Calculated properties

We ran GGA-PBE on the (110) surface of Zr2CN (P4/mmm) (4.7 Å film) and found that its mean nearest-neighbour distance is 2.230 Å, its height difference between the highest and lowest nuclei in the film is 2.342 Å and its min. internuclear distance is 2.200 Å. We ran GGA-PBEsol on B1 TiC(001) surface (film thickness 4.3 Å) and found that its mean nearest-neighbour distance is 2.086 Å, its height difference between the highest and lowest nuclei in the film is 2.154 Å and its min. internuclear distance is 2.086 Å. When TiNiSi2(100) surface (Pmn2_1) (film thickness 7.6 Å) is calculated with GGA-PBEsol, the mean nearest-neighbour distance is 2.379 Å, the height difference between the highest and lowest nuclei in the film is 5.944 Å and the min. internuclear distance is 2.291 Å. When Ni3In2Bi2(001) surface (C2/m) (film thickness 15.4 Å) is calculated with r²SCAN, the mean nearest-neighbour distance is 2.609 Å, the height difference between the highest and lowest nuclei in the film is 13.92 Å and the min. internuclear distance is 2.463 Å.